Calculated properties

formula	space group	theory	Frohlich mass (hole) [m_e]	electron Fröhlich mass [m_e]
tetragonal lithium nitridotungstate	P4$_2$/nmc	r2SCAN meta-GGA	2.0	1.9